Calculated properties

[PBE] Ir2 O8 Ru1 Ti1 [Cmm2], +1.6% uniaxial strain along [010]: maximum first-shell O–neighbour separation r_max = 2.053 Å, strain averaged over the two transverse directions = -0.289 %